Computed values

According to SCAN, Mg3PN3 in P63/mmc has a volume of 12.9 Å³ per atom.

At the SevenNet-l3i5 (machine-learned potential) level, Pb<sub>5</sub>Zn<sub>2</sub>S<sub>5</sub>Se<sub>2</sub> in Cm shows a volume of 27.7 Å³ per atom.

According to DFT-r2SCAN, LuBi intermetallic in Pm-3m (remark: doubtful) has a mean Fermi velocity of 4.929 10⁵ m/s.

According to BEEF-vdW, CuZnGaSe<sub>3</sub> (copper zinc gallium selenide) in Cm (Cm configuration, 57% heteroatomic pairs) (remark: doubtful: it includes the strain energy of another functional's geometry) has an energy relative to the Cm order with 71% unlike pairs of 25.20 meV/atom.

At the DFT-HSE06 level, HfVO<sub>4</sub> (hafnium vanadium oxide) in P-42<sub>1</sub>m shows a largest spin moment on one atom of 0.996 μB.

At the HSE06@PBE level, InAlS<sub>3</sub> (indium aluminum sulfide) in P6<sub>3</sub>/mmc shows a calculated smallest direct gap of 2.211 eV.

According to rSCAN, TiPtGa in P63/mmc has a density of states within about 0.2 eV of the Fermi level of 0.566 states/eV per atom.

According to DFT-PBEsol, Zr<sub>4</sub>C (zirconium carbide) in Pm-3m has a bulk modulus of 135 GPa.

At the DFT-PBEsol level, Sr<sub>2</sub>SiCN<sub>4</sub> in C2/m shows a mean electron mass of 0.57 electron masses.

At the DFT-HSE06 level, NiPd<sub>5</sub>Si<sub>3</sub> (nickel palladium silicide) in I-4m2 shows a density of states within about 0.2 eV of the Fermi level of 0.343 states/eV per atom.

According to DFT-r2SCAN, ZrAu4 in I4/m has a density of states within about 0.2 eV of the Fermi level of 0.353 states/eV per atom.

At the TM level, YCr<sub>2</sub>AlO<sub>6</sub> (yttrium chromium aluminum oxide) in R3 (R3 configuration, 62% heteroatomic pairs) (remark: not the ground state; doubtful: it includes the strain energy of another functional's geometry) shows an energy relative to the R3 order with 100% unlike pairs of -0.723 meV/atom.